First-principles data

When a (001)-oriented surface of monoclinic Fe₂O₂(TeO₃) [P2₁/c] (terminated by O over O and Fe, from the bulk band edges) is calculated with r2SCAN+U, the ionization energy is 7.18 eV.
We ran hybrid DFT (HSE06) on a (103)-oriented tetragonal Cu₂BeGeTe₄ surface [I4̄] (terminated by Cu over Te, from the bulk band edges) and found that its ionization energy is 5.61 eV.
We ran r2SCAN+rVV10 on a (100)-oriented rock-salt lead polonide surface (terminated by PbPo over PbPo, from the bulk band edges) and found that its ionization energy is 4.74 eV.
When a (101̄1)-oriented trigonal Ba₃OS₂ surface [P3̄m1] (terminated by half a layer of O over Ba, from the bulk band edges) is calculated with r2SCAN+rVV10, the ionization energy is 4.30 eV.
When a (401̄)-oriented monoclinic InCr₅Se₈ surface [Cm] (terminated by 2 Se over Cr and CrSe, from the bulk band edges) is calculated with DFT (r2SCAN), the ionization energy is 5.43 eV.
We ran hybrid DFT (HSE06) on a (110)-oriented monoclinic Cu₂CdSiTe₂S₂ surface [C2] (terminated by half a layer of Cd over Te, from the bulk band edges) and found that its ionization energy is 5.08 eV.
When a (001)-oriented tetragonal KNaGdNbO₅ surface [P4/nmm] (terminated by half a layer of K over O, from the bulk band edges) is calculated with DFT (r2SCAN), the ionization energy is 3.84 eV.
We ran r2SCAN+rVV10 on a (110)-oriented orthorhombic Cs₂PdBi₂ surface [Cmcm] (terminated by Cs over Bi and Cs, from the bulk band edges) and found that its ionization energy is 2.60 eV.